DFT results

Calculations on the (1 0 0) surface plane of tetragonal Mg4PdAl [I422] (13.4 Å thin film) with HSE06 (remark: doubtful: it includes the strain energy of another functional's geometry) yield a surface formation energy of 0.93 J/m².

With PBEsol, we obtain for the (11-20) surface plane of rhombohedral Cd4SnS3Te2 [R3m] (4.1 Å thin film) (remark: doubtful: the cells may differ in a second way, such as a distortion that only some of them made, so their differences needn't come from the stated change) a surface formation energy of 0.18 J/m².

With r²SCAN, we obtain for the (1 0 1) surface plane of tetragonal TaRu5Si4 [P4/mmm] (5.7 Å thin film) a surface formation energy of 2.66 J/m².

Calculations on the (100) surface of NbNiAs [Pnma] (6.2 Å film) with TM (remark: doubtful: it includes the strain energy of another functional's geometry) yield a surface formation energy of 2.64 J/m².

With SevenNet-0 (machine-learned potential), we obtain for the (0 0 1) surface plane of orthorhombic MoCo3 [Pmmn] (8.8 Å thin film) a surface formation energy of 2.54 J/m².

Calculations on the (0 1 0) surface plane of orthorhombic Pt3Ni2Al [Cmmm] (17.4 Å thin film) with EAM (force field) yield a surface formation energy of 2.03 J/m².

Calculations on the (0 1 0) surface plane of monoclinic ScIrO4 [P2_1/c] (7.6 Å thin film) with HSE06 (remark: doubtful: it includes the strain energy of another functional's geometry) yield a surface formation energy of 1.46 J/m².

Calculations on the (0 0 1) surface plane of orthorhombic Mg8PdAu2 [Immm] (6.2 Å thin film) with LDA (remark: doubtful: it includes the strain energy of another functional's geometry) yield a surface formation energy of 1.21 J/m².

Calculations on the (0 1 0) surface plane of monoclinic La2NiAu2 [C2/m] (8.0 Å thin film) with vdW-DF3-opt2 (remark: doubtful: it includes the strain energy of another functional's geometry) yield a surface formation energy of 1.22 J/m².

With SevenNet-0 (machine-learned potential), we obtain for the (110) surface of Ti2MnFe [P4/mmm] (4.1 Å film) a surface formation energy of 2.06 J/m².

With PBEsol, we obtain for the (0 0 1) surface plane of orthorhombic lunar caustic [P2_12_12] (5.1 Å thin film) a surface formation energy of 0.16 J/m².

Calculations on the (0 0 1) surface plane of cubic Mo3Pd2N [P4_132] (10.2 Å thin film) with r²SCAN yield a surface formation energy of 2.71 J/m².